Relaxed structures from a DFT study of the etch step *OH + *OH → *O + H2O(g) (H2O forming from OH and a neighbouring OH; once the site has reacted with 2 HF) on bare hexagonal La2O3(0001)

They can include metastable forms, forms that only their symmetry keeps from distorting, and reference structures, such as a clean host or a free molecule. Many lattices were held, and may come from another functional. Learned potentials proposed many of the starting structures, and made any amorphous part.

A slab (1 F, 1 H, 36 La and 54 O atoms), relaxed in r2SCAN+rVV10 with the first 45 atoms held:
92
Lattice="11.7859 0 0 -5.893 10.2069 0 0 0 25" pbc="T T F"
O 1.963 1.134 6
O 5.891 1.134 6
O 9.82 1.134 6
O -0.001 4.536 6
O 3.927 4.536 6
O 7.856 4.536 6
O -1.966 7.938 6
O 1.963 7.938 6
O 5.891 7.938 6
La -0.001 2.267 6.603
La 3.928 2.267 6.603
La 7.856 2.267 6.603
La -1.965 5.67 6.603
La 1.963 5.67 6.603
La 5.892 5.67 6.603
La -3.93 9.072 6.603
La -0.001 9.072 6.603
La 3.928 9.072 6.603
O 3.926 0 8.106
O 7.855 0 8.106
O 11.784 0 8.106
O 1.962 3.402 8.106
O 5.891 3.402 8.106
O 9.819 3.402 8.106
O -0.002 6.805 8.106
O 3.926 6.805 8.106
O 7.855 6.805 8.106
La 1.96 1.131 9.585
La 5.888 1.131 9.585
La 9.817 1.131 9.585
La -0.005 4.533 9.585
La 3.924 4.533 9.585
La 7.853 4.533 9.585
La -1.969 7.936 9.585
La 1.96 7.936 9.585
La 5.888 7.936 9.585
O -0.004 2.265 10.241
O 3.924 2.265 10.241
O 7.853 2.265 10.241
O -1.968 5.668 10.241
O 1.96 5.668 10.241
O 5.889 5.668 10.241
O -3.933 9.07 10.241
O -0.004 9.07 10.241
O 3.924 9.07 10.241
O 1.963 1.099 12.029
O 0.019 4.563 11.978
O 3.879 4.566 11.981
O -1.976 7.946 12.049
O 1.976 7.895 11.982
O 5.903 1.131 12.097
O 9.78 1.149 12.069
O 7.866 4.493 12.083
O 5.908 7.963 12.061
La 0.002 2.295 12.683
La 3.912 2.317 12.658
La 5.879 5.648 12.715
La -1.945 5.656 12.693
La 1.944 5.665 12.686
La 0.047 9.031 12.67
La -3.925 9.06 12.662
La 3.9 9.07 12.689
La 7.841 2.256 12.753
O 5.566 3.539 14.091
O 0.002 6.79 14.148
O 1.993 9.911 14.099
O 3.926 0.042 14.221
O 1.885 3.312 14.216
O -1.657 3.51 14.21
O 7.864 6.736 14.207
O 4.005 6.829 14.225
O -0.063 0.227 14.29
O 7.759 2.23 15.419
La 2.038 1.101 15.616
La 5.775 1.076 15.557
La -1.959 7.972 15.632
La 9.833 1.156 15.688
La 3.975 4.524 15.718
La 5.879 7.891 15.72
La 1.987 7.962 15.699
La -0.036 4.59 15.752
La 7.993 4.561 15.799
O 1.965 5.671 16.246
O -3.946 9.063 16.216
O 3.942 2.245 16.335
O -1.911 5.819 16.308
O 0.004 9.088 16.288
O 3.943 9.12 16.346
O 5.957 5.648 16.381
O 0.223 2.204 16.745
F 9.61 3.148 17.146
H -0.221 2.385 17.584

A slab (2 F, 2 H, 36 La and 54 O atoms), relaxed in r2SCAN+rVV10 with the first 45 atoms held:
94
Lattice="11.7859 0 0 -5.893 10.2069 0 0 0 25" pbc="T T F"
O 1.963 1.134 6
O 5.891 1.134 6
O 9.82 1.134 6
O -0.001 4.536 6
O 3.927 4.536 6
O 7.856 4.536 6
O -1.966 7.938 6
O 1.963 7.938 6
O 5.891 7.938 6
La -0.001 2.267 6.603
La 3.928 2.267 6.603
La 7.856 2.267 6.603
La -1.965 5.67 6.603
La 1.963 5.67 6.603
La 5.892 5.67 6.603
La -3.93 9.072 6.603
La -0.001 9.072 6.603
La 3.928 9.072 6.603
O 3.926 0 8.106
O 7.855 0 8.106
O 11.784 0 8.106
O 1.962 3.402 8.106
O 5.891 3.402 8.106
O 9.819 3.402 8.106
O -0.002 6.805 8.106
O 3.926 6.805 8.106
O 7.855 6.805 8.106
La 1.96 1.131 9.585
La 5.888 1.131 9.585
La 9.817 1.131 9.585
La -0.005 4.533 9.585
La 3.924 4.533 9.585
La 7.853 4.533 9.585
La -1.969 7.936 9.585
La 1.96 7.936 9.585
La 5.888 7.936 9.585
O -0.004 2.265 10.241
O 3.924 2.265 10.241
O 7.853 2.265 10.241
O -1.968 5.668 10.241
O 1.96 5.668 10.241
O 5.889 5.668 10.241
O -3.933 9.07 10.241
O -0.004 9.07 10.241
O 3.924 9.07 10.241
O 1.957 1.095 12.028
O 0.02 4.577 11.988
O 3.902 4.58 11.986
O 1.959 7.886 11.981
O -1.957 7.954 12.048
O 5.903 1.129 12.087
O 9.802 1.13 12.084
O 7.852 4.504 12.122
O 5.88 7.952 12.05
La -3.931 9.031 12.649
La 7.853 2.239 12.73
La 0.017 2.31 12.674
La 3.899 2.311 12.673
La -1.959 5.671 12.733
La 1.961 5.661 12.694
La 5.878 5.671 12.732
La 0.048 9.049 12.684
La 3.874 9.049 12.684
O -3.925 6.94 14.115
O 1.964 9.857 14.094
O 1.963 3.269 14.239
O -1.506 3.476 14.249
O 5.419 3.471 14.248
O -0.048 6.787 14.208
O 3.967 6.794 14.206
O -0.016 0.193 14.33
O 3.927 0.196 14.328
O 7.851 2.217 15.164
La 1.957 1.066 15.575
La 5.839 1.162 15.665
La 9.859 1.158 15.669
La -1.98 7.961 15.682
La 1.961 7.985 15.718
La 5.897 7.964 15.681
La -0.073 4.62 15.771
La 3.995 4.615 15.777
La 7.856 4.395 16.086
O 1.964 5.692 16.259
O -2.004 5.78 16.342
O 5.93 5.781 16.332
O -3.935 9.086 16.289
O -0.009 9.134 16.315
O 3.927 9.133 16.324
O 0.186 2.225 16.753
O 3.728 2.222 16.757
F 6.223 2.992 17.246
F 9.472 2.984 17.256
H -0.211 2.348 17.624
H 4.128 2.344 17.626

A slab (2 F, 2 H, 36 La and 54 O atoms), relaxed in r2SCAN+rVV10 with the first 45 atoms held:
94
Lattice="11.7859 0 0 -5.893 10.2069 0 0 0 25" pbc="T T F"
O 1.963 1.134 6
O 5.891 1.134 6
O 9.82 1.134 6
O -0.001 4.536 6
O 3.927 4.536 6
O 7.856 4.536 6
O -1.966 7.938 6
O 1.963 7.938 6
O 5.891 7.938 6
La -0.001 2.267 6.603
La 3.928 2.267 6.603
La 7.856 2.267 6.603
La -1.965 5.67 6.603
La 1.963 5.67 6.603
La 5.892 5.67 6.603
La -3.93 9.072 6.603
La -0.001 9.072 6.603
La 3.928 9.072 6.603
O 3.926 0 8.106
O 7.855 0 8.106
O 11.784 0 8.106
O 1.962 3.402 8.106
O 5.891 3.402 8.106
O 9.819 3.402 8.106
O -0.002 6.805 8.106
O 3.926 6.805 8.106
O 7.855 6.805 8.106
La 1.96 1.131 9.585
La 5.888 1.131 9.585
La 9.817 1.131 9.585
La -0.005 4.533 9.585
La 3.924 4.533 9.585
La 7.853 4.533 9.585
La -1.969 7.936 9.585
La 1.96 7.936 9.585
La 5.888 7.936 9.585
O -0.004 2.265 10.241
O 3.924 2.265 10.241
O 7.853 2.265 10.241
O -1.968 5.668 10.241
O 1.96 5.668 10.241
O 5.889 5.668 10.241
O -3.933 9.07 10.241
O -0.004 9.07 10.241
O 3.924 9.07 10.241
O 5.927 1.144 12.028
O 9.787 1.166 12.041
O 7.863 4.436 12.011
O 0.039 4.586 11.999
O 3.873 4.581 11.985
O 1.982 7.902 12.004
O 1.951 1.08 12.07
O -1.994 7.952 12.094
O 5.895 7.965 12.192
La 0.001 2.322 12.699
La 3.929 2.304 12.663
La -1.979 5.645 12.73
La 5.92 5.594 12.7
La 1.948 5.677 12.672
La -3.917 9.062 12.714
La 0.032 9.072 12.679
La 3.869 9.126 12.685
La 7.834 2.225 12.751
O 1.947 9.984 14.045
O 4.135 0.238 14.235
O 5.489 3.484 14.184
O 7.831 6.296 14.17
O 2.065 3.222 14.298
O -1.591 3.587 14.279
O 3.961 6.784 14.28
O -0.044 6.867 14.251
O -0.177 0.514 14.35
O -4.043 8.951 15.269
O 7.79 2.277 15.47
La 2.022 1.064 15.569
La 5.757 7.831 15.605
La 5.841 1.103 15.666
La 3.905 4.614 15.691
La 1.987 7.97 15.676
La 9.878 1.245 15.779
La -1.867 8.108 15.775
La 7.955 4.641 15.87
La -0.139 4.655 15.888
O 1.915 5.693 16.289
O 3.951 9.14 16.306
O 5.882 5.704 16.438
O 0.161 9.144 16.351
O -1.945 5.96 16.459
O 0.317 2.183 16.843
O 4.026 2.45 16.776
F 9.729 3.288 17.172
F -2.451 10.104 17.156
H 3.858 1.937 17.577
H 0.021 2.33 17.749

A slab (2 F, 2 H, 36 La and 54 O atoms), relaxed in r2SCAN+rVV10 with the first 45 atoms held:
94
Lattice="11.7859 0 0 -5.893 10.2069 0 0 0 25" pbc="T T F"
O 1.963 1.134 6
O 5.891 1.134 6
O 9.82 1.134 6
O -0.001 4.536 6
O 3.927 4.536 6
O 7.856 4.536 6
O -1.966 7.938 6
O 1.963 7.938 6
O 5.891 7.938 6
La -0.001 2.267 6.603
La 3.928 2.267 6.603
La 7.856 2.267 6.603
La -1.965 5.67 6.603
La 1.963 5.67 6.603
La 5.892 5.67 6.603
La -3.93 9.072 6.603
La -0.001 9.072 6.603
La 3.928 9.072 6.603
O 3.926 0 8.106
O 7.855 0 8.106
O 11.784 0 8.106
O 1.962 3.402 8.106
O 5.891 3.402 8.106
O 9.819 3.402 8.106
O -0.002 6.805 8.106
O 3.926 6.805 8.106
O 7.855 6.805 8.106
La 1.96 1.131 9.585
La 5.888 1.131 9.585
La 9.817 1.131 9.585
La -0.005 4.533 9.585
La 3.924 4.533 9.585
La 7.853 4.533 9.585
La -1.969 7.936 9.585
La 1.96 7.936 9.585
La 5.888 7.936 9.585
O -0.004 2.265 10.241
O 3.924 2.265 10.241
O 7.853 2.265 10.241
O -1.968 5.668 10.241
O 1.96 5.668 10.241
O 5.889 5.668 10.241
O -3.933 9.07 10.241
O -0.004 9.07 10.241
O 3.924 9.07 10.241
O 9.82 1.101 11.981
O 1.991 1.151 12.045
O 3.923 4.493 12.046
O 1.988 7.948 11.982
O 5.822 7.973 11.971
O 5.879 1.136 12.103
O 7.877 4.528 12.091
O -0.042 4.555 12.051
O -1.951 7.917 12.093
La 7.909 2.24 12.687
La -0.011 2.269 12.706
La 3.914 2.268 12.651
La -1.974 5.669 12.722
La 1.955 5.669 12.706
La 5.891 5.713 12.697
La -3.972 9.045 12.696
La 0.047 9.034 12.688
La 3.898 9.084 12.689
O 7.421 7.052 14.114
O 2.015 10.177 14.117
O 9.93 3.04 14.212
O 0.369 6.879 14.211
O 0.082 0.124 14.275
O 1.773 3.503 14.302
O 5.923 3.503 14.253
O 3.86 6.657 14.275
O -2.047 10.124 14.25
O -2.101 5.745 15.161
La 5.862 1.148 15.526
La 2.033 1.032 15.658
La 4.051 4.517 15.657
La 9.77 1.15 15.762
La 7.843 4.421 15.777
La -0.147 4.614 15.75
La 5.933 7.906 15.778
La -1.882 8.002 15.77
La 1.91 7.956 15.77
O 7.759 2.151 16.243
O 3.926 2.263 16.19
O 0.043 9.209 16.233
O 3.903 9.075 16.262
O 5.94 5.624 16.44
O -3.875 9.047 16.437
O 0.153 2.159 16.755
O 2.134 5.573 16.758
F -1.939 3.809 17.127
F -0.329 6.583 17.115
H -0.127 2.378 17.651
H 1.809 5.702 17.657

A slab (2 F, 2 H, 36 La and 54 O atoms), relaxed in r2SCAN+rVV10 with the first 45 atoms held:
94
Lattice="11.7859 0 0 -5.893 10.2069 0 0 0 25" pbc="T T F"
O 1.963 1.134 6
O 5.891 1.134 6
O 9.82 1.134 6
O -0.001 4.536 6
O 3.927 4.536 6
O 7.856 4.536 6
O -1.966 7.938 6
O 1.963 7.938 6
O 5.891 7.938 6
La -0.001 2.267 6.603
La 3.928 2.267 6.603
La 7.856 2.267 6.603
La -1.965 5.67 6.603
La 1.963 5.67 6.603
La 5.892 5.67 6.603
La -3.93 9.072 6.603
La -0.001 9.072 6.603
La 3.928 9.072 6.603
O 3.926 0 8.106
O 7.855 0 8.106
O 11.784 0 8.106
O 1.962 3.402 8.106
O 5.891 3.402 8.106
O 9.819 3.402 8.106
O -0.002 6.805 8.106
O 3.926 6.805 8.106
O 7.855 6.805 8.106
La 1.96 1.131 9.585
La 5.888 1.131 9.585
La 9.817 1.131 9.585
La -0.005 4.533 9.585
La 3.924 4.533 9.585
La 7.853 4.533 9.585
La -1.969 7.936 9.585
La 1.96 7.936 9.585
La 5.888 7.936 9.585
O -0.004 2.265 10.241
O 3.924 2.265 10.241
O 7.853 2.265 10.241
O -1.968 5.668 10.241
O 1.96 5.668 10.241
O 5.889 5.668 10.241
O -3.933 9.07 10.241
O -0.004 9.07 10.241
O 3.924 9.07 10.241
O 3.91 4.545 11.983
O -0.014 4.572 11.964
O -1.926 7.928 12.041
O 1.952 7.897 11.966
O 1.975 1.123 12.088
O 5.9 1.14 12.092
O 9.78 1.141 12.078
O 7.856 4.512 12.095
O 5.88 7.949 12.064
La -0.004 2.317 12.665
La 3.931 2.312 12.68
La 7.846 2.266 12.749
La 1.956 5.646 12.698
La -1.976 5.662 12.706
La 5.88 5.662 12.733
La -3.903 9.018 12.665
La 0.044 9.064 12.683
La 3.879 9.053 12.667
O -3.893 6.915 14.081
O 2.003 9.798 14.136
O -1.599 3.499 14.221
O 1.761 3.463 14.236
O 5.56 3.57 14.158
O -1.926 10.189 14.226
O 11.693 0.141 14.296
O 0.142 6.685 14.311
O 3.844 6.78 14.276
O 7.838 2.154 15.19
La 1.997 1.074 15.534
La 5.793 1.137 15.733
La 9.843 1.106 15.667
La -0.114 4.542 15.706
La -1.971 7.973 15.686
La 1.983 8.003 15.693
La 5.889 7.983 15.677
La 4.188 4.447 15.866
La 7.905 4.406 15.969
O 3.796 2.192 16.236
O -1.978 5.771 16.284
O 6.004 5.811 16.293
O -3.93 9.083 16.272
O 0.007 9.094 16.356
O 3.923 9.117 16.395
O 0.207 2.178 16.722
O 2.017 5.627 16.793
F 6.155 3.173 17.126
F 9.546 3.036 17.177
H -0.198 2.309 17.588
H 1.993 5.64 17.757

A slab (2 F, 2 H, 36 La and 54 O atoms), relaxed in r2SCAN+rVV10 with the first 45 atoms held:
94
Lattice="11.7859 0 0 -5.893 10.2069 0 0 0 25" pbc="T T F"
O 1.963 1.134 6
O 5.891 1.134 6
O 9.82 1.134 6
O -0.001 4.536 6
O 3.927 4.536 6
O 7.856 4.536 6
O -1.966 7.938 6
O 1.963 7.938 6
O 5.891 7.938 6
La -0.001 2.267 6.603
La 3.928 2.267 6.603
La 7.856 2.267 6.603
La -1.965 5.67 6.603
La 1.963 5.67 6.603
La 5.892 5.67 6.603
La -3.93 9.072 6.603
La -0.001 9.072 6.603
La 3.928 9.072 6.603
O 3.926 0 8.106
O 7.855 0 8.106
O 11.784 0 8.106
O 1.962 3.402 8.106
O 5.891 3.402 8.106
O 9.819 3.402 8.106
O -0.002 6.805 8.106
O 3.926 6.805 8.106
O 7.855 6.805 8.106
La 1.96 1.131 9.585
La 5.888 1.131 9.585
La 9.817 1.131 9.585
La -0.005 4.533 9.585
La 3.924 4.533 9.585
La 7.853 4.533 9.585
La -1.969 7.936 9.585
La 1.96 7.936 9.585
La 5.888 7.936 9.585
O -0.004 2.265 10.241
O 3.924 2.265 10.241
O 7.853 2.265 10.241
O -1.968 5.668 10.241
O 1.96 5.668 10.241
O 5.889 5.668 10.241
O -3.933 9.07 10.241
O -0.004 9.07 10.241
O 3.924 9.07 10.241
O 9.858 1.122 11.969
O 1.917 1.158 11.982
O -0.026 4.508 12
O 3.952 4.532 12.034
O 5.866 7.928 12.017
O 5.876 1.104 12.106
O 7.858 4.56 12.056
O -1.922 7.928 12.124
O 1.939 7.957 12.054
La 7.909 2.255 12.646
La -0.022 2.277 12.705
La 3.871 2.257 12.65
La -1.936 5.638 12.725
La 1.945 5.648 12.699
La 5.897 5.695 12.667
La -3.948 9.081 12.699
La 3.92 9.077 12.675
La 0.019 9.065 12.75
O 8.105 0.144 14.108
O 9.756 3.264 14.125
O 3.604 0.183 14.155
O 5.892 3.38 14.212
O 0.17 6.538 14.208
O 3.797 6.762 14.228
O 7.784 6.909 14.16
O 5.907 10.17 14.219
O 2.011 3.439 14.261
O -0.028 9.204 15.421
La 5.885 1.265 15.548
La 9.69 1.06 15.628
La 4.003 4.493 15.623
La 7.792 4.481 15.614
La 2.075 1.083 15.7
La -1.966 7.892 15.727
La 1.931 7.904 15.711
La 5.907 7.958 15.716
La -0.019 4.724 15.961
O -2.111 5.609 16.084
F -0.049 2.223 16.207
O 5.907 5.678 16.233
O 7.825 2.243 16.338
O 3.97 2.255 16.337
O 3.885 9.059 16.309
O -3.894 9.057 16.395
O 2.313 5.738 16.682
F -0.023 7.095 17.039
H 1.867 5.348 17.496
O 0.714 4.313 18.086
H 0.448 4.537 18.98

A slab (2 F, 2 H, 36 La and 54 O atoms), relaxed in r2SCAN+rVV10 with the first 45 atoms held:
94
Lattice="11.7859 0 0 -5.893 10.2069 0 0 0 25" pbc="T T F"
O 1.963 1.134 6
O 5.891 1.134 6
O 9.82 1.134 6
O -0.001 4.536 6
O 3.927 4.536 6
O 7.856 4.536 6
O -1.966 7.938 6
O 1.963 7.938 6
O 5.891 7.938 6
La -0.001 2.267 6.603
La 3.928 2.267 6.603
La 7.856 2.267 6.603
La -1.965 5.67 6.603
La 1.963 5.67 6.603
La 5.892 5.67 6.603
La -3.93 9.072 6.603
La -0.001 9.072 6.603
La 3.928 9.072 6.603
O 3.926 0 8.106
O 7.855 0 8.106
O 11.784 0 8.106
O 1.962 3.402 8.106
O 5.891 3.402 8.106
O 9.819 3.402 8.106
O -0.002 6.805 8.106
O 3.926 6.805 8.106
O 7.855 6.805 8.106
La 1.96 1.131 9.585
La 5.888 1.131 9.585
La 9.817 1.131 9.585
La -0.005 4.533 9.585
La 3.924 4.533 9.585
La 7.853 4.533 9.585
La -1.969 7.936 9.585
La 1.96 7.936 9.585
La 5.888 7.936 9.585
O -0.004 2.265 10.241
O 3.924 2.265 10.241
O 7.853 2.265 10.241
O -1.968 5.668 10.241
O 1.96 5.668 10.241
O 5.889 5.668 10.241
O -3.933 9.07 10.241
O -0.004 9.07 10.241
O 3.924 9.07 10.241
O 1.927 1.133 11.966
O 9.852 1.127 11.959
O -0.012 4.525 11.989
O 3.926 4.535 12.048
O 5.882 7.939 12.032
O 5.886 1.11 12.108
O 7.861 4.544 12.053
O -1.933 7.938 12.105
O 1.931 7.946 12.083
La -0.008 2.274 12.685
La 3.869 2.251 12.655
La 7.912 2.251 12.657
La -1.949 5.651 12.701
La 1.943 5.653 12.692
La 5.891 5.69 12.682
La -3.934 9.078 12.692
La 3.918 9.083 12.688
La 0.005 9.076 12.766
O 3.619 0.184 14.127
O 8.148 0.192 14.111
O 1.902 3.34 14.216
O 9.869 3.29 14.195
O 5.897 3.382 14.215
O 0.049 6.511 14.212
O 3.903 6.794 14.199
O 7.813 6.829 14.177
O -0.004 0.033 14.259
O -0.002 9.194 15.35
La 5.886 1.281 15.553
La 2.053 1.063 15.668
La 9.716 1.058 15.662
La 3.956 4.524 15.656
La 7.807 4.514 15.659
La -1.943 7.868 15.746
La 5.889 7.935 15.71
La -0.013 4.645 15.773
La 1.923 7.842 15.762
O -2.07 5.602 16.2
O 3.94 2.256 16.33
O 7.83 2.253 16.332
O 5.888 5.677 16.294
O -3.896 9.034 16.348
O 3.877 9.029 16.334
O 2.087 5.598 16.364
F -0.009 2.236 16.466
F -0.049 7.316 17.233
H 1.251 5.163 18.109
H -0.063 5.846 18.34
O 0.335 4.954 18.379

A slab (2 F, 36 La and 53 O atoms), relaxed in r2SCAN+rVV10 with the first 45 atoms held:
91
Lattice="11.7859 0 0 -5.893 10.2069 0 0 0 25" pbc="T T F"
O 1.963 1.134 6
O 5.891 1.134 6
O 9.82 1.134 6
O -0.001 4.536 6
O 3.927 4.536 6
O 7.856 4.536 6
O -1.966 7.938 6
O 1.963 7.938 6
O 5.891 7.938 6
La -0.001 2.267 6.603
La 3.928 2.267 6.603
La 7.856 2.267 6.603
La -1.965 5.67 6.603
La 1.963 5.67 6.603
La 5.892 5.67 6.603
La -3.93 9.072 6.603
La -0.001 9.072 6.603
La 3.928 9.072 6.603
O 3.926 0 8.106
O 7.855 0 8.106
O 11.784 0 8.106
O 1.962 3.402 8.106
O 5.891 3.402 8.106
O 9.819 3.402 8.106
O -0.002 6.805 8.106
O 3.926 6.805 8.106
O 7.855 6.805 8.106
La 1.96 1.131 9.585
La 5.888 1.131 9.585
La 9.817 1.131 9.585
La -0.005 4.533 9.585
La 3.924 4.533 9.585
La 7.853 4.533 9.585
La -1.969 7.936 9.585
La 1.96 7.936 9.585
La 5.888 7.936 9.585
O -0.004 2.265 10.241
O 3.924 2.265 10.241
O 7.853 2.265 10.241
O -1.968 5.668 10.241
O 1.96 5.668 10.241
O 5.889 5.668 10.241
O -3.933 9.07 10.241
O -0.004 9.07 10.241
O 3.924 9.07 10.241
O 1.957 1.145 12.006
O 9.842 1.087 11.954
O 3.928 4.505 12.042
O 1.956 7.963 12.011
O 5.854 7.974 11.974
O 5.866 1.103 12.082
O -0.034 4.551 12.052
O 7.88 4.557 12.103
O -1.93 7.921 12.13
La 7.909 2.232 12.654
La -0.025 2.268 12.698
La 3.893 2.251 12.657
La 1.972 5.681 12.685
La 5.877 5.73 12.676
La -3.953 9.065 12.691
La 0.037 9.055 12.73
La 3.911 9.065 12.683
La -1.958 5.658 12.757
O 7.999 0.126 14.133
O 9.824 3.048 14.135
O 3.943 6.772 14.149
O 7.565 6.987 14.122
O 3.718 0.068 14.219
O 5.922 3.406 14.227
O 0.263 6.751 14.178
O 0.048 0.08 14.282
O 1.856 3.409 14.258
O -2.079 5.616 15.485
La 9.71 1.081 15.646
La 5.878 1.24 15.623
La 7.73 4.466 15.586
La 2.033 1.058 15.669
La 3.956 4.531 15.662
La 0.083 4.747 15.731
La 5.906 7.928 15.726
La -1.933 7.956 15.744
La 1.904 7.866 15.831
O 0 9.219 15.94
O 3.911 2.265 16.302
O 5.901 5.66 16.342
O 3.883 9.044 16.29
O 7.831 2.272 16.368
O 2.107 5.612 16.358
O -3.888 9.058 16.42
F -0.023 2.33 16.518
F -0.251 6.768 17.106

A slab (2 F, 36 La and 53 O atoms), relaxed in r2SCAN+rVV10 with the first 45 atoms held:
91
Lattice="11.7859 0 0 -5.893 10.2069 0 0 0 25" pbc="T T F"
O 1.963 1.134 6
O 5.891 1.134 6
O 9.82 1.134 6
O -0.001 4.536 6
O 3.927 4.536 6
O 7.856 4.536 6
O -1.966 7.938 6
O 1.963 7.938 6
O 5.891 7.938 6
La -0.001 2.267 6.603
La 3.928 2.267 6.603
La 7.856 2.267 6.603
La -1.965 5.67 6.603
La 1.963 5.67 6.603
La 5.892 5.67 6.603
La -3.93 9.072 6.603
La -0.001 9.072 6.603
La 3.928 9.072 6.603
O 3.926 0 8.106
O 7.855 0 8.106
O 11.784 0 8.106
O 1.962 3.402 8.106
O 5.891 3.402 8.106
O 9.819 3.402 8.106
O -0.002 6.805 8.106
O 3.926 6.805 8.106
O 7.855 6.805 8.106
La 1.96 1.131 9.585
La 5.888 1.131 9.585
La 9.817 1.131 9.585
La -0.005 4.533 9.585
La 3.924 4.533 9.585
La 7.853 4.533 9.585
La -1.969 7.936 9.585
La 1.96 7.936 9.585
La 5.888 7.936 9.585
O -0.004 2.265 10.241
O 3.924 2.265 10.241
O 7.853 2.265 10.241
O -1.968 5.668 10.241
O 1.96 5.668 10.241
O 5.889 5.668 10.241
O -3.933 9.07 10.241
O -0.004 9.07 10.241
O 3.924 9.07 10.241
O 0.007 4.535 11.986
O 3.911 4.567 11.963
O 1.976 7.907 11.965
O 5.88 7.926 12.028
O 1.949 1.122 12.055
O 5.918 1.145 12.108
O 9.796 1.161 12.093
O 7.862 4.499 12.087
O -1.978 7.937 12.051
La 0.004 2.293 12.699
La 3.908 2.323 12.654
La -1.942 5.663 12.696
La 1.948 5.66 12.691
La 5.886 5.656 12.687
La 0.036 9.028 12.655
La -3.963 9.052 12.679
La 3.914 9.07 12.687
La 7.852 2.267 12.762
O 5.584 3.56 14.132
O 1.957 9.86 14.137
O 3.949 0.018 14.214
O 2.054 3.465 14.175
O -1.716 3.562 14.176
O 0.08 6.83 14.185
O 7.818 6.783 14.178
O 5.846 10.15 14.177
O 3.86 6.774 14.282
O 7.761 2.213 15.419
La 2.022 1.104 15.639
La 5.776 1.067 15.559
La -1.963 7.992 15.643
La 9.875 1.167 15.748
La 4.013 4.482 15.657
La 5.88 7.937 15.711
La 1.963 8.037 15.66
La -0.218 4.417 15.833
La 7.92 4.569 15.752
O 0.129 2.176 16.214
O 3.952 2.256 16.346
O -1.98 5.829 16.262
O -3.945 9.064 16.273
O 0.001 9.097 16.337
O 5.925 5.65 16.35
O 3.924 9.109 16.367
F 1.905 5.634 16.496
F 9.6 3.262 17.081

A slab (2 F, 36 La and 53 O atoms), relaxed in r2SCAN+rVV10 with the first 45 atoms held:
91
Lattice="11.7859 0 0 -5.893 10.2069 0 0 0 25" pbc="T T F"
O 1.963 1.134 6
O 5.891 1.134 6
O 9.82 1.134 6
O -0.001 4.536 6
O 3.927 4.536 6
O 7.856 4.536 6
O -1.966 7.938 6
O 1.963 7.938 6
O 5.891 7.938 6
La -0.001 2.267 6.603
La 3.928 2.267 6.603
La 7.856 2.267 6.603
La -1.965 5.67 6.603
La 1.963 5.67 6.603
La 5.892 5.67 6.603
La -3.93 9.072 6.603
La -0.001 9.072 6.603
La 3.928 9.072 6.603
O 3.926 0 8.106
O 7.855 0 8.106
O 11.784 0 8.106
O 1.962 3.402 8.106
O 5.891 3.402 8.106
O 9.819 3.402 8.106
O -0.002 6.805 8.106
O 3.926 6.805 8.106
O 7.855 6.805 8.106
La 1.96 1.131 9.585
La 5.888 1.131 9.585
La 9.817 1.131 9.585
La -0.005 4.533 9.585
La 3.924 4.533 9.585
La 7.853 4.533 9.585
La -1.969 7.936 9.585
La 1.96 7.936 9.585
La 5.888 7.936 9.585
O -0.004 2.265 10.241
O 3.924 2.265 10.241
O 7.853 2.265 10.241
O -1.968 5.668 10.241
O 1.96 5.668 10.241
O 5.889 5.668 10.241
O -3.933 9.07 10.241
O -0.004 9.07 10.241
O 3.924 9.07 10.241
O 1.926 1.129 11.965
O 9.852 1.127 11.963
O -0.005 4.524 11.986
O 5.888 7.948 12.027
O 5.888 1.099 12.108
O 3.929 4.543 12.052
O 7.85 4.544 12.054
O -1.933 7.941 12.092
O 1.925 7.942 12.088
La -0.005 2.28 12.691
La 3.868 2.251 12.654
La 7.911 2.25 12.654
La -1.95 5.645 12.699
La 1.942 5.646 12.697
La 5.889 5.703 12.679
La -3.927 9.078 12.687
La 3.917 9.078 12.686
La -0.003 9.069 12.762
O 3.631 0.175 14.136
O 8.144 0.176 14.133
O 1.942 3.304 14.183
O 9.832 3.294 14.176
O 5.889 3.369 14.214
O 0.003 6.505 14.176
O 3.936 6.849 14.178
O -3.955 6.856 14.175
O -0.003 0.068 14.282
O -0.004 9.177 15.423
La 5.888 1.262 15.559
La 3.973 4.5 15.643
La 7.8 4.497 15.64
La 2.047 1.08 15.658
La 9.73 1.08 15.657
La -1.965 7.866 15.748
La 5.89 7.942 15.711
La -0.001 4.776 15.832
La 1.956 7.863 15.752
O -2.113 5.597 16.225
O 2.105 5.598 16.248
O 3.945 2.247 16.341
O 7.832 2.247 16.342
O 5.888 5.681 16.276
O -3.898 9.049 16.359
O 3.89 9.05 16.355
F -0.005 2.33 16.498
F -0.009 7.057 17.082
